First-principles data

Task: estimate the DFT (PBEsol) result for the band of the bend of OH bonded to Ge (the lower in wavenumber of 2 such; one mode per cell) at the reacting site after the step Ge-O-H* + Hf(NMe2)4 → Ge-O-Hf(NMe2)3* + HNMe2 (earlier: GeCl4 binds at O-H and loses Cl as HCl, then H2O replaces the grafted group's Cl with OH, releasing HCl (three times)) on Q³ α-cristobalite SiO2(101) surface (4.9 SiOH nm⁻²) (1.6 nm² cell) (remark: such values missed their lab check in r2SCAN+rVV10; the product may have lower forms).
Answer: harmonic frequency ω 1269 cm^-1